[DFT-PBE] ilmenite CoTiO3, (0001) face, 9.3 Å thick film: workfunction = 4.77 eV
[DFT-r2SCAN] Sr3CdGe4Si (Cm) (remark: doubtful: it includes the strain energy of another functional's geometry): heat of formation = -0.45 eV atom⁻¹
[r²SCAN+D3(BJ)] PtSeTe (P3m1), P substituting for Se, 11.1% P: electronic DOS in a window of about ±0.4 eV centered on the Fermi energy = 0.261 states/eV per atom
[DFT-PBE] LuOs2Si2 (I4/mmm), (100) face, 6.2 Å thick film: workfunction = 4.38 eV
[DFT-PBEsol] Al3Ag, (111)-oriented slab, ~9 Å thick: length of lattice vector a = 5.705 Å, mean nearest-neighbor separation = 2.825 Å, distance between the outermost atomic planes = 7.146 Å
[PBE+D3(BJ)] WMoS3Se (P3m1), P substituting for S (site 3 of 3), 3.7% P: length of lattice vector a = 3.186 Å, unit-cell parameter c = 12.15 Å, average bond length at the dopant site (3 nearest neighbors) = 2.436 Å, volumetric strain based on volume per atom = -0.510 %
[DFT-HSE06] TiSiO4 (Cmmm): calculated bandgap energy = 2.60 eV
[HSEsol] CeOS (P3m1), sheet, 2 layers: calculated bandgap energy = 0.00 eV
[GLLB-SC] WMo2S6 (Cm), sheet, 2 layers: calculated Eg^dir = 2.120 eV
[PW91] corundum-type Ti2O3 (R-3c), (0001) face, 9.3 Å thick film: calculated bandgap energy = 0.00 eV [measured: bulk Ti2O3 (corundum, R-3c): band gap 0.2 eV (298 K)]
[revTPSS] Rh2O3 (R-3c), (0001) face, 7.0 Å thick film (remark: doubtful: it includes the strain energy of another functional's geometry): E_surf = 1.54 J m-2
[DFT-PBE] LaNi2As2 (P4/nmm), (100) face, 8.4 Å thick film: electronic DOS in a window of about ±0.2 eV centered on the Fermi energy = 0.668 states/eV per atom